Simulation summary

Calculations on a SnSe2 bilayer with antiparallel layers shifting laterally from AbC AcB to AbC BaC stacking order (out-of-plane pressure of 1 GPa, stacking labeled bottom to top, anions in uppercase) with rev-vdW-DF2 (remark: not checked against measurements; sensitive to the choice of valence shells) yield an energy of a shear domain wall (Frenkel-Kontorova model) of 0.970 eV/nm, an energy of a tensile domain wall (Frenkel-Kontorova model) of 1.571 eV/nm and a width of a tensile domain wall (Frenkel-Kontorova model) of 3.96 nm.

Calculations on a bilayer of α-In2Se3-type Ga2Se3 (fourfold side up) on α-In2Se3-type Ga2Se3 (fourfold side down) sliding from AbBcA BaCcB to AbBcA CbAaC stacking (sites lettered from the bottom, anions in capitals) with rev-vdW-DF2 (remark: not checked against measurements; sensitive to the choice of valence shells) yield an energy of a shear domain wall (Frenkel-Kontorova model) of 0.641 eV/nm, an energy of a tensile domain wall (Frenkel-Kontorova model) of 1.218 eV/nm and a width of a tensile domain wall (Frenkel-Kontorova model) of 6.61 nm.

Calculations on monolayer α-In2Se3 (tetrahedral side up) sliding over monolayer α-In2Se3 (tetrahedral side down) from the AbBcA BaCcB to the AbBcA CbAaC configuration (stacking order: bottom → top, anions: uppercase) with rev-vdW-DF2 (remark: not checked against measurements; a layer's own planes slip at some shifts, so it may keep its form only by symmetry; sensitive to the choice of valence shells) yield an energy of a shear domain wall (Frenkel-Kontorova model) of 0.688 eV/nm, an energy of a tensile domain wall (Frenkel-Kontorova model) of 1.242 eV/nm and a width of a tensile domain wall (Frenkel-Kontorova model) of 5.81 nm.

With rev-vdW-DF2, we obtain for a PtS2 bilayer with antiparallel layers shifting laterally from AbC AcB to AbC BaC stacking order (out-of-plane pressure of 8 GPa, stacking labeled bottom to top, anions in uppercase) (remark: not checked against measurements; sensitive to the choice of valence shells) an energy of a shear domain wall (Frenkel-Kontorova model) of 1.638 eV/nm, an energy of a tensile domain wall (Frenkel-Kontorova model) of 2.722 eV/nm and a width of a tensile domain wall (Frenkel-Kontorova model) of 2.73 nm.

Calculations on a HfS2 bilayer with antiparallel layers shifting laterally from AbC AcB to AbC BaC stacking order (out-of-plane pressure of 4 GPa, stacking labeled bottom to top, anions in uppercase) with DFT-LDA (remark: not checked against measurements) yield an energy of a shear domain wall (Frenkel-Kontorova model) of 1.089 eV/nm, an energy of a tensile domain wall (Frenkel-Kontorova model) of 1.694 eV/nm and a width of a tensile domain wall (Frenkel-Kontorova model) of 4.49 nm.

With optB86b-vdW, we obtain for a bilayer of MoSSe (Se-Mo-S from the bottom) on MoSSe (S-Mo-Se from the bottom) sliding from AbA BcB to AbA CaC stacking (sites lettered from the bottom, anions in capitals) (remark: not checked against measurements; sensitive to the choice of valence shells) an energy of a shear domain wall (Frenkel-Kontorova model) of 0.881 eV/nm, an energy of a tensile domain wall (Frenkel-Kontorova model) of 1.415 eV/nm and a width of a tensile domain wall (Frenkel-Kontorova model) of 6.50 nm.

With r2SCAN+rVV10, we obtain for a parallel bilayer of InSe sliding from AbbA BccB to AbbA CaaC stacking (at -1% biaxial strain, sites lettered from the bottom, anions in capitals) (remark: not checked against measurements) an energy of a shear domain wall (Frenkel-Kontorova model) of 0.641 eV/nm, an energy of a tensile domain wall (Frenkel-Kontorova model) of 1.085 eV/nm and a width of a tensile domain wall (Frenkel-Kontorova model) of 6.31 nm.

With optB86b-vdW, we obtain for a ZrSe2 bilayer with antiparallel layers shifting laterally from AbC AcB to AbC BaC stacking order (out-of-plane pressure of 2 GPa, stacking labeled bottom to top, anions in uppercase) (remark: not checked against measurements; sensitive to the choice of valence shells) an energy of a shear domain wall (Frenkel-Kontorova model) of 0.850 eV/nm, an energy of a tensile domain wall (Frenkel-Kontorova model) of 1.337 eV/nm and a width of a tensile domain wall (Frenkel-Kontorova model) of 4.96 nm.